{"formula": "Ga8Te3Se3S2", "sg": "Pm", "xc": "PBE+D3(BJ)", "harmonic mean of the directional hole effective masses [m₀]": 0.211}
{"formula": "MgO (magnesium oxide)", "case": "uniaxial strain ε = -1.5% along [111]", "xc": "DFT-LDA", "harmonic mean of the directional hole effective masses [m₀]": 0.861, "E_strained − E_unstrained [meV per atom]": 2.371, "uniaxial stress σ (positive in tension) [GPa]": -5.293}
{"formula": "MgZnO2", "sg": "R3m", "case": "-0.75% biaxial strain in the (10-10) plane", "xc": "r²SCAN", "remark": "doubtful", "harmonic mean of the directional hole effective masses [m₀]": 0.850}
{"formula": "Mo2W2S7Se", "sg": "Pm", "case": "-1.5% biaxial strain parallel to (001)", "xc": "r²SCAN", "harmonic mean of the directional hole effective masses [m₀]": 0.757}